With DD-r2SCANH with spin-orbit coupling, we obtain for BaPbV2O7 [Pc, monoclinic] a calculated band gap of 5.25 eV.